Computed values

According to HSE06 ΔSCF on r²SCAN geometries, the nearest metal to an H on metal at an O vacancy holding one H (charge -1; with two electrons trapped on metals) in amorphous InGaZnO4 of low density (4.75 g/cm³) (remark: not checked against measurements; a learned potential made the glass; without the cell's charged background, about 0.2 eV higher per unit of positive charge; some sites may ionize in a larger cell; most sites are probably less stable than at charge +1) has an average Zn 2p chemical shift at 4 zinc sites from the mean zinc binding energy in the defect-free film of -0.21 eV, a Zn 2p XPS binding-energy shift from the element's average in the defect-free film (lowest of 4 sites occupied by Zn) of -0.84 eV and a XPS binding-energy shift of Zn 2p from the zinc average in the defect-free film (highest value among 4 sites where the probed atom is Zn) of 0.30 eV. At the r²SCAN ΔSCF level, a Zn atom (neighbours O at 1.82, 1.89 and 1.95 Å; nearest metal Zn at 2.68 Å; 3.0 Å from the defect) at an O vacancy (charge +2; the missing O was bonded to 2 In and 2 Zn; nearest metals Zn at 2.0 Å, In at 2.4 Å, In at 2.4 Å, Zn at 3.0 Å and Ga at 3.4 Å) in amorphous In-Ga-Zn oxide (In:Ga:Zn = 1:1:2) (remark: not checked against measurements; a learned potential made the glass; includes a lasting rearrangement of the glass; without the cell's charged background, about 0.2 eV higher per unit of positive charge) shows a Zn 2p XPS binding energy shift vs. the mean over Zn atoms in the defect-free film of 0.63 eV. According to LAK ΔSCF on r²SCAN geometries, a Zn atom (neighbours O at 1.93, 1.98 and 2.00 Å; H at 1.69 Å; nearest metal Zn at 2.83 Å; 1.69 Å from the defect) at an O vacancy holding one H (charge +1; as H on metal; the missing O was bonded to 1 In and 3 Zn; nearest metals Zn at 1.9 Å, Zn at 2.0 Å, In at 2.3 Å, Zn at 2.4 Å and Zn at 3.1 Å) in a-In-Zn-O (cation ratio In:Zn = 1:3) (remark: not checked against measurements; a learned potential made the glass; without the cell's charged background, about 0.2 eV higher per unit of positive charge) has a Zn 2p XPS binding energy shift vs. the mean over Zn atoms in the defect-free film of 0.59 eV. At the r²SCAN ΔSCF level, a Zn atom (with a share of the trapped electrons; neighbours O at 1.97, 1.99 and 2.00 Å; nearest metal Zn at 2.61 Å; 2.11 Å from the defect) at an O vacancy (charge 0; the missing O was bonded to 4 Zn; nearest metals Zn at 1.4 Å, Zn at 1.7 Å, Zn at 2.1 Å, Zn at 2.5 Å and Zn at 3.6 Å) in a-In-Zn-O (cation ratio In:Zn = 1:5) (remark: not checked against measurements; a learned potential made the glass) shows a Zn 2p XPS binding energy shift vs. the mean over Zn atoms in the defect-free film of 0.25 eV.